{"compound": "slab model of the orthorhombic Pca21 ZrO2 (010) surface (free-standing, 6 cation layers)", "system": "clean 2×1 slab, polar direction c, 1 V_O and 2 substitutional Al on Zr sites per 54 Å² cell, dopants in cation layer 2 (surface = 1)", "method": "r²SCAN+rVV10", "remark": "this method missed its lab check; the doped film is only metastable with the dopants in the middle; includes a rearrangement of a face with the dopants in the middle", "dopant segregation energy referenced to the central layers of the film (negative values favour segregation) [eV per Al]": -0.131}
{"compound": "a free-standing (100) film of 6 cation layers cut from polar orthorhombic (Pca21) HfO2", "system": "polar axis c, 1×2 cell, bare, doped with 1 Al for Hf and 1 F for O per 51 Å² cell, dopants in the second cation layer", "method": "PBEsol on r²SCAN+rVV10 geometries", "remark": "the same calculation in r2SCAN+rVV10 missed its lab check; includes a lasting rearrangement of the host; the doped film is only metastable with the dopants in the middle; includes a rearrangement of a face with the dopants in the middle", "dopant segregation energy referenced to the central layers of the film (negative values favour segregation) [eV per Al]": -0.569}